Simulation summary

formula & symmetry & case & functional & remark & result \\
\hline
(110) ordered Ge0.4Si0.6 surface & No. 15 & 9.4 Å film, hydrogen-capped & DFT (LDA) & - & ionization potential 4.85 eV \\
LaSc3Zn4 & No. 123 & Hf at the Sc position (site 2 of 3), 1 in 12 & hybrid DFT (HSE06) & doubtful: it includes the strain energy of another functional's geometry & substitution energy E_sub 0.91 eV \\
IrRhZnGa & No. 216 & - & DFT (LDA) & doubtful: it includes the strain energy of another functional's geometry & enthalpy of formation -0.49 eV per atom \\
BeHg3S4 & I-42m & (100) surface, 5.6 Å film & N12 & doubtful: it includes the strain energy of another functional's geometry & γ_surf 0.49 J m-2 \\